Calculated properties

- SnSTe (P63mc), -1% uniaxial strain along [1-100]: r2SCAN+rVV10 DOS within ~0.2 eV of EF 0.209 states/eV per atom
- orthorhombic CaYC₄ (Cmmm), uniaxial strain ε = +3% along [001]: N12 DOS within ~0.2 eV of EF 0.157 states/eV per atom, strain energy 5.286 meV per atom, longitudinal stress in uniaxial tension (+) or compression (−) 3.976 GPa
- rhombohedral TaZrC₂ (R3m): hybrid DFT (HSE06) DOS within ~0.2 eV of EF 0.386 states/eV per atom, average Fermi velocity 4.559 10⁵ m/s
- hexagonal Ba₂Zn₃Si (P6̄m2): DFT-PBEsol DOS within ~0.2 eV of EF 0.585 states/eV per atom, G_VRH 14.59 GPa, Hill Young's modulus EH 39.09 GPa, elastic stiffness c11 72.79 GPa, elastic stiffness c12 33.10 GPa, elastic stiffness c13 26.59 GPa
- Nb8Cu (I4/mmm): hybrid DFT (HSE06) DOS within ~0.2 eV of EF 0.865 states/eV per atom
- rhombohedral Zr₂Co₃Al (R3̄m): AM05 DOS within ~0.2 eV of EF 0.863 states/eV per atom
- hexagonal MgCu₅ (P6/mmm): HISS+SOC DOS within ~0.2 eV of EF 0.246 states/eV per atom
- monoclinic ZrNbCN (P2₁/m): DFT (r2SCAN) DOS within ~0.2 eV of EF 0.321 states/eV per atom
- orthorhombic VMo₂ (Cmcm): AM05 DOS within ~0.2 eV of EF 0.571 states/eV per atom
- Sr2Au (Pnnm): OFR2 DOS within ~0.2 eV of EF 0.617 states/eV per atom
- rhombohedral TiMo₄ (R3̄m): DFT-PBEsol DOS within ~0.2 eV of EF 0.536 states/eV per atom
- rhombohedral Sn₆CSi₃ (R3m): DFT-PBEsol DOS within ~0.2 eV of EF 0.322 states/eV per atom
- cubic Co₃Rh (Pm3̄m), in the unit cell of Ir₃Rh: LDA (VWN) DOS within ~0.2 eV of EF 1.525 states/eV per atom, average Fermi velocity 2.747 10⁵ m/s, spin polarisation near the Fermi level -65.31 %, highest spin magnetic moment among all atomic sites 1.951 μ_B
- orthorhombic La₂ZrTiGe₂ (Immm): DFT (r2SCAN) DOS within ~0.2 eV of EF 1.356 states/eV per atom
- Mg4IrCu (I422): DFT-PBEsol DOS within ~0.2 eV of EF 0.216 states/eV per atom, G_VRH 38.76 GPa, Hill Young's modulus EH 98.51 GPa, elastic stiffness c11 105.3 GPa, elastic stiffness c12 67.28 GPa, elastic stiffness c13 41.32 GPa
- orthorhombic Pt₅Ag (Cmmm), in the unit cell of Pt₅Cu: HISS+SOC DOS within ~0.2 eV of EF 0.601 states/eV per atom
- CaYPd4Ga2 (P-6m2): DFT-PBEsol DOS within ~0.2 eV of EF 0.501 states/eV per atom, G_VRH 34.54 GPa, Hill Young's modulus EH 91.77 GPa, elastic stiffness c11 162.3 GPa, elastic stiffness c12 94.97 GPa, elastic stiffness c13 55.43 GPa
- tetragonal LaPt₂Si₂ (I4/mmm): DFT (r2SCAN) DOS within ~0.2 eV of EF 0.540 states/eV per atom, Drude plasma energy ħω_p averaged over directions 5.020 eV, basal-plane Drude plasma energy ħω_p 4.710 eV, intraband plasma energy for polarisation parallel to the c axis 5.589 eV, ρ0λ averaged over transport directions 12.09 10⁻¹⁶ Ω m², ab-plane ρ × λ 13.03 10⁻¹⁶ Ω m²
- trigonal Ga₂AlAsSb₂ (P3m1): MS-PBEl DOS within ~0.2 eV of EF 0.033 states/eV per atom
- hexagonal Zr₂Sn (P6₃/mmc): LDA+SOC (remark: doubtful) DOS within ~0.2 eV of EF 0.436 states/eV per atom
- cubic AuGaSn (F4̄3m), in the unit cell of NiGaSn: LDA (VWN) DOS within ~0.2 eV of EF 0.253 states/eV per atom, average Fermi velocity 11.09 10⁵ m/s
- SrPdCd4 (F-43m): MS0 DOS within ~0.2 eV of EF 0.079 states/eV per atom
- Ti3IrGa5 (P-62m): r2SCAN+SOC DOS within ~0.2 eV of EF 0.627 states/eV per atom
- orthorhombic NbPd (Pmma): DFT (LDA) DOS within ~0.2 eV of EF 0.897 states/eV per atom, average Fermi velocity 3.903 10⁵ m/s
- tetragonal Co₂PtNi (I4/mmm), (100) biaxial strain, ε = -2%: DFT (r2SCAN) DOS within ~0.2 eV of EF 0.758 states/eV per atom, average Fermi velocity 4.050 10⁵ m/s, spin polarisation near the Fermi level -64.53 %, highest spin magnetic moment among all atomic sites 2.082 μ_B, strain energy 5.952 meV per atom, avg. in-plane stress (+ = tension) -3.364 GPa
- In2Sb2S3Te3 (R-3m): rVV10 (remark: doubtful) DOS within ~0.2 eV of EF 0.310 states/eV per atom
- orthorhombic ZrTaAl (Imma): DFT (LDA) DOS within ~0.2 eV of EF 0.832 states/eV per atom
- tetragonal Ta₂RhNiCu₂Al₂ (P4̄m2), in the unit cell of Hf₂RhNiCu₂Al₂: SG4 DOS within ~0.2 eV of EF 0.346 states/eV per atom
- monoclinic AlCu (Cm): r2SCAN+SOC DOS within ~0.2 eV of EF 0.196 states/eV per atom
- D1a WNi₄: vdW-DF-C09 DOS within ~0.2 eV of EF 0.921 states/eV per atom
- LiRh2NiC (P4/mmm): hybrid DFT (HSE06) DOS within ~0.2 eV of EF 0.620 states/eV per atom
- orthorhombic Sn₂P₂TeSe (Imm2): hybrid DFT (HSE06) DOS within ~0.2 eV of EF 0.338 states/eV per atom